Sn2Ga2Ca3 (space group No. 71)
functional: the RPA on formation and cohesion (on r²SCAN's orbitals)
RPA cohesive energy: 3.00 eV per atom

FeB-type titanium monosilicide (space group No. 62)
functional: the RPA on formation and cohesion (on r²SCAN's orbitals)
RPA cohesive energy: 5.22 eV per atom

Zr8C4O (space group P-4m2)
functional: the RPA on formation and cohesion (on r²SCAN's orbitals)
RPA cohesive energy: 7.09 eV per atom

InNi6Te2 (space group No. 107)
functional: the RPA on formation and cohesion (on r²SCAN's orbitals)
RPA cohesive energy: 3.74 eV per atom